First-principles data

crystal; space group; system; functional; remark; result
NH2/NH-terminated β-Si3N4(0001) (6.0 and 6.0 nm⁻², respectively); -; "etch step (*N)2SiF2 + HF(g) + HF(g) → (*N)SiF3 + *NH + HF(g) (HF breaking the Si-N back bond, with a second HF as the proton's relay; once the site has reacted with 1 HF; the site also has a dative bond to *NH2), lateral cell area of 1.50 nm²"; transition-state theory on HSE06-D3(BJ)//r2SCAN+rVV10; "r2SCAN+rVV10 missed its lab check on barriers; a barrierless path may exist; a higher saddle may lie on the way; a lower path may exist; the saddle covers only a later part of the step"; "log10 of the rate constant of crossing the barrier in s⁻¹ (from the adsorbed state, 25 °C) -9.4; log10 of the rate constant of crossing the barrier in s⁻¹ (from the adsorbed state, 250 °C) 0.0; log10 of the rate constant of crossing the barrier in s⁻¹ (from the adsorbed state, 600 °C) 5.1"
Si-I; -; complex formed by substitutional indium and an interstitial iron atom, net magnetization 4 μB (q = +1), 3 μB (q = 0); DD-r2SCAN; such values missed their lab check; "relaxation energy (charge +1, from the geometry of charge 0) 0.07 eV; Huang Rhys factor (charge +1, from the geometry of charge 0) 3.6; effective phonon energy (charge +1, along the +1/0 configuration coordinate) 21 meV; relaxation energy (charge 0, from the geometry of charge +1) 0.08 eV; Huang Rhys factor (charge 0, from the geometry of charge +1) 3.5; effective phonon energy (charge 0, along the +1/0 configuration coordinate) 21 meV"
gaseous cyclopentadiene (CpH); -; C atom (bonded to 2 H and 2 C), molecule in vacuo; CCSD(T) with a fixed core hole on r2SCAN+rVV10 geometries; -; core-level C 1s binding-energy shift (relative to C bonded to 4 H in gaseous CH4) 0.05 eV
bcc Mo Σ19 (116)[1-10] symmetric tilt grain boundary containing Fe; -; one solute per 0.61 nm² of boundary area; RPBE; the same calculation in r2SCAN missed its lab check; segregation energy from a substitutional site in bulk Mo (negative if bound) (most stable site) -1.11 eV
wurtzite AlN with Sr on 12.5% of the cation sites and Ge on 12.5% of the cation sites; -; stress-free, one quasi-random Al36Sr6Ge6N48 cell, uniform polarization reversal through the layered hexagonal structure; GGA-PBEsol; "the same calculation in r2SCAN+rVV10 missed its lab check; real films switch at far lower fields"; "intrinsic coercive field from the path's steepest slope (forward) 36.1 MV/cm; intrinsic coercive field from the path's steepest slope (backward) 33.7 MV/cm"
InF3(01-12) slab; -; reaction In(OiPr)2* + F* + iPrOH(g) → In(OiPr)3* + HF(g) at a top In atom (originally bonded to 6 F), lateral cell area of 1.17 nm²; ωB97M-V//r2SCAN+rVV10; "not checked against measurements; a state may be metastable"; reaction energy of the ligand's uptake 0.52 eV
amorphous Ga-Zn mixed oxide with a molar Ga-to-Zn ratio of 1:2; -; O atom (neighbours Ga at 1.82 Å (which has 4 O), Ga at 1.89 Å (4 O), Zn at 2.00 Å (4 O)), defect-free, melt-quenched sample 5, broadened by 1 eV, energy scale aligned to the experimental peak of ZnO; LAK with a full core hole on r2SCAN geometries; "not checked against measurements; a learned potential made the glass"; "peak cross-section of the O K-edge absorption (1st of 3 peaks) 1.09 Mb; peak cross-section of the O K-edge absorption (2nd of 3 peaks) 0.61 Mb; peak cross-section of the O K-edge absorption (3rd of 3 peaks) 0.40 Mb"
the reaction OH* → H* + O* on Al-terminated NiAl(100); -; -; rev-vdW-DF2; -; "O-H distance in the transition state (breaking bond) 1.42 Å; magnitude of the transition state's imaginary frequency (rigid slab) 1405 cm-1; net Bader charge on the adsorbate in the transition state -1.81 e; zero-point correction to the forward barrier -0.19 eV"
SiO2(101) (α-cristobalite) with a surface hydroxyl density of 4.9 nm⁻² in the form of single silanols; -; "etch step (*NH)3SiF + HF(g) + HF(g) → (*NH)2SiF2 + *NH2 + HF(g) (HF breaking the Si-N back bond, with a second HF as the proton's relay; NH in place of three of the site's O neighbours), lateral cell area of 1.63 nm²"; RPBE//r2SCAN+rVV10; "r2SCAN+rVV10 missed its lab check on barriers; a higher saddle may lie on the way; the saddle covers only a later part of the step; the saddle covers only part of the step"; reverse barrier (from the adsorbed products) 0.08 eV
4H-SiC(0001), with one OH on each top Si atom; -; ordered monolayer of the silanetriol C2H8O3Si (O-H* + R-Si(OH)3 → O-Si(OH)2R* + H2O, R = ethyl), 4.88 molecules per nm², 2 per cell; r2SCAN+rVV10 on rev-vdW-DF2 geometries; "not checked against measurements; on the hexagonally stacked one of this polytype's two terraces; the silanes aren't cross-linked"; reaction energy per molecule (from the uncoated surface and the gas, negative if favourable) -0.07 eV
non-crystalline Al2O3 layer over a non-crystalline InGaZnO4 underlayer; -; "Al atom (bonded to 5 O at 1.79 to 2.04 Å; 1.9 Å from the defect's centre; 5.0 Å into the amorphous Al2O3 from the interface) at an O vacancy (charge 0; 4.3 Å into the amorphous Al2O3 from the interface) in a stack"; HSE06 ΔSCF; "atoms' shifts narrowly missed their lab check; one small model of the interface; the frozen core made Al's shifts 12% off in test molecules"; core-level Al 2p binding-energy shift (relative to the mean line inside the amorphous Al2O3 without the defect) -0.99 eV
RuCl4 on H-precovered Ru(0001) (11.8 H/nm²); -; simulation cell of 1.02 nm² in the surface plane; rev-vdW-DF2; this method missed its lab check on clean surfaces; adsorption energy (negative if bound) -4.01 eV
amorphous HfO2 bearing 6.7 OH groups per square nanometer; -; "surface Hf atom (bonded to 6 O, and to O of the adsorbate; 3.3 Å below the adsorbate-free surface's top heavy atom) beside intact adsorbed tBuOH, adsorbed at an areal density of 0.84/nm²"; r2SCAN on r2SCAN+rVV10 geometries; one small patch, and a learned potential made the glass; "Bader charge of Hf (ground state) 2.64 e; Bader charge of Hf (with the core hole, counting its charge) 2.79 e"
gaseous Ni(tmeda)(OOH)Cl; -; tmeda: tetramethylethylenediamine; ωB97M-V//ωB97X-D3(BJ); -; ground-state spin multiplicity 3
amorphous 3:2:1 indium-gallium-zinc oxide; -; "O atom (neighbours Ga at 1.93 Å (which has 4 O), In at 2.17 Å (5 O), In at 2.19 Å (5 O), In at 2.20 Å (5 O); 3.79 Å from the defect) at an O vacancy holding one H (charge +1; as H on metal; the missing O was bonded to 3 In; nearest metals In at 2.0 Å, In at 2.5 Å, In at 3.2 Å, In at 3.3 Å and Ga at 3.5 Å)"; r2SCAN ΔSCF; "not checked against measurements; a learned potential made the glass; without the cell's charged background, about 0.2 eV higher per unit of positive charge"; core-level O 1s binding-energy shift (relative to its element's mean in the defect-free film) 0.62 eV
the reaction Rh(hfac)(CO)2* → Rh(hfac)(CO)* + CO* on Rh(111) precovered with 23.5 B per nm²; -; 1.57 nm² cell, hfac: hexafluoroacetylacetonate; rev-vdW-DF2; "this method missed its lab check on clean surfaces' barriers; the layer has a lower arrangement that the search missed; the barrier may be too high, as the path starts above the reactants' lowest state; the surface itself rearranges; the search may have missed a lower arrangement of the layer"; "energy of the transition state relative to the gas-phase reactant -2.87 eV; energy of the transition state less that on the clean surface, both relative to the gas 0.11 eV"
SiMe3(NHSiMe3) adsorbed on Si0.5Ge0.5(100), with OH on each dimer's Si and H on its Ge, on alternate sides of the row; -; molecular adsorbate, areal density 0.82 nm⁻²; r2SCAN+rVV10; one random arrangement of the alloy; "shortest hydrogen bond (O-H···N, from the surface's H to the acceptor) 1.82 Å; largest change in Si-N bond length on adsorption 0.032 Å"
Cl-terminated Ge(111) (one Cl per top Ge) with 1.6 O per nm² adsorbed; -; reaction H2O(g) → O(surface) + H2(g), lateral cell area of 1.25 nm²; HSE06//r2SCAN+rVV10; "r2SCAN+rVV10 missed its lab check on metals; a rebuilt layer, which a real surface needn't reach"; mean reaction energy (from zero up to this coverage) 0.97 eV
F/Al(111) at a coverage of 4.8 atoms/nm²; -; recoil ejection of AlF from the surface, single trajectory, recoil energy 9.877 eV, whole AlF group kicked along the outward surface normal, 3 Al–F bonds to the surface, group's Al atom 1.63 Å below the topmost atom, 0.83 nm² cell, 0 K; r2SCAN molecular dynamics; -; "force pulling the AlF back (at 8.36 fs) 6.42 eV/Å; force pulling the AlF back (at 19.22 fs) 6.10 eV/Å; force pulling the AlF back (at 31.78 fs) 4.23 eV/Å; force pulling the AlF back (at 54.12 fs) 0.15 eV/Å; force pulling the AlF back (at 79.72 fs) 0.26 eV/Å"
pristine RuAl(110); -; ordered monolayer of the carboxylic acid C7H6O2 (R-COOH → RCOO* + ½ H2, R = phenyl), Γ = 3.99 molecules nm⁻², 2/cell; optB88-vdW on rev-vdW-DF2 geometries; "not checked against measurements; r2SCAN+rVV10's magnetism here may be an artefact; noisy by about 0.05 eV"; work function of the uncoated surface 4.92 eV
amorphous In-Zn mixed oxide with a molar In-to-Zn ratio of 1:3; -; "Zn atom (bonded to 4 O; 2.96 Å from the defect) at an O vacancy (charge 0; the missing O was bonded to 1 In and 3 Zn; nearest metals Zn at 1.5 Å, Zn at 1.5 Å, In at 2.1 Å, Zn at 2.5 Å and Zn at 3.0 Å)"; r²SCAN; "such values missed their lab check; a learned potential made the glass; it may ionize in a larger cell"; "quadrupole coupling C_Q of ⁶⁷Zn 32.1 MHz; field-gradient asymmetry η 0.16"
Mo3Si; Pm-3n; dissolved Ru, rich limits set by the pure elements or spontaneous vacancies, ignoring other compounds; PBEsol on r2SCAN geometries; "the same calculation in r2SCAN missed its lab check; this route is in doubt"; "equilibrium activation energy of diffusion by Mo vacancies, from its most stable site (Mo-rich) 4.99 eV; equilibrium activation energy of diffusion by Mo vacancies, from its most stable site (Si-rich) 4.39 eV"
isolated Mg adatom at the A-type step (square microfacet) of Ir(111); -; -; GGA-PBEsol; the same calculation in r2SCAN+rVV10 missed its lab check on barriers; "hopping barrier on the upper terrace 0.111 eV; hopping barrier along the step's foot 0.420 eV; barrier for descending the step by a hop, from its upper edge 0.186 eV; Ehrlich-Schwoebel barrier by a hop (descent saddle less terrace saddle) 0.182 eV"
bilayer of HfSSe (Se-Hf-S from the bottom) on GaSe sliding from AbbA BaC to AbbA CbA stacking; -; atomic planes listed from the bottom, A/B/C for anions, layers strained to share one in-plane unit cell; r2SCAN+rVV10; not checked against measurements; "interlayer binding energy (in AbbA CbA stacking) 16.18 meV/Å²; sliding barrier (out of AbbA CbA stacking) 18.49 meV per unit cell; sliding barrier per area (out of AbbA CbA stacking) 1.544 meV/Å²; sliding barrier (out of AbbA BaC stacking) 8.99 meV per unit cell"
alpha-Al2O3; R-3c; niobium substitutional on aluminum, charge -1, spin 3/2, about C3 symmetry, nucleus: O with 3 Al at 1.81 to 1.98 Å and 1 Nb at 2.16 Å, 2.16 Å from the atom with the most spin, mean of 3 alike; HSE; -; "isotropic ¹⁷O hyperfine coupling a -1.07 MHz; axial ¹⁷O hyperfine coupling b (A∥ = a + 2b) 1.33 MHz; quadrupole coupling eQVzz/h of ¹⁷O 2.55 MHz; field-gradient asymmetry η 0.67; net spin on the atom (in its Voronoi cell) 0.081 electrons; net p spin on the atom (in its PAW sphere) 0.016 electrons"
TiSi2; Fddd; Nb randomly substituted for Ti, 6.2 defects per 100 lattice sites, i.e. 19% of the Ti sublattice; r2SCAN on PBEsol geometries; -; density of states at the Fermi level 0.27 states/(eV atom)
anatase TiO2(001) hydroxylated to 4.7 terminal OH groups/nm²; -; "surface Ti atom (bonded to 5 O, and to O of the adsorbate; 1.6 Å below the adsorbate-free surface's top heavy atom) beside the adsorbed product of the step O-Ti(NMe2)3* + O3 → O-Ti(NMe2)2(NMeCH2-OOOH)* (earlier: Ti(NMe2)4 binds at O-H and loses NMe2 as HNMe2), adsorbed at an areal density of 0.78/nm²"; r2SCAN ΔSCF on r2SCAN+rVV10 geometries; "its lab check passed, but had no case like this; the real surface's full reconstruction is left out; its calibration, in a metal, may not carry over; the product may have lower forms; less sure, as electrons probably drifted into a level that the hole pulls down; less sure for a transition metal in a compound"; core-level Ti 2p3/2 binding energy (from the vacuum level of the adsorbate-free surface, calibrated to one measured line) 463.35 eV
gas-phase dissociative ionization e⁻ + Ti(GeH3)(NMe2)3 → Ti(GeH3)(NMe2)2 + NMe2⁺ (rearranged) + 2 e⁻; -; -; r2SCAN-D4//ωB97X-D3(BJ); not checked against measurements; thermochemical threshold energy at 0 K 9.55 eV
wurtzite ZnO; P63mc; complex formed by a silver substitutional on zinc and an interstitial lithium atom, charge +1, spin 1/2, about Cs symmetry, nucleus: O with 3 Zn at 1.95 to 1.99 Å and 1 Ag at 2.03 Å, 2.03 Å from the atom with the most spin; r2SCAN on HSE06 geometries; in a test radical the isotropic part was over 25% off the all-electron value; "isotropic ¹⁷O hyperfine coupling a -26.7 MHz; axial ¹⁷O hyperfine coupling b (A∥ = a + 2b) -26.6 MHz"
iron interstitial in methylated silica glass (SiCOH) with two methyls per three silicon atoms; -; +1 charge state, Fermi level at the middle of the gap, averaged over supercells using the most stable site in each; r²SCAN; "not checked against measurements; the glass is a bond-switching model"; "solution energy (against bulk Fe) 3.02 eV; solution energy (against a free Fe atom) -1.60 eV"
gas-phase ligand exchange Ru(MeCp)2 + Al(CH3)3 → Ru(MeCp)(CH3) + Al(MeCp)(CH3)2; -; -; ωB97X-D3(BJ); -; "Ru-C distance (new bond in the first product) 2.05 Å; Ru-C Mayer bond order (new bond in the first product) 0.94; Hirshfeld charge on the Ru in the first product 0.36 e; Al-C distance (new bond in the second product) 2.25 Å; Al-C Mayer bond order (new bond in the second product) 1.84; Hirshfeld charge on the Al in the second product 0.49 e"
a single Cu adatom on Re(0001); -; -; transition-state theory on RPBE with r2SCAN+rVV10's prefactor; the same calculation in r2SCAN+rVV10 missed its lab check on barriers; "rate per path of hopping in the easiest direction (25 °C) 3.9e+09 s⁻¹; rate per path of hopping in the easiest direction (100 °C) 1.4e+10 s⁻¹; rate per path of hopping in the easiest direction (250 °C) 6.1e+10 s⁻¹"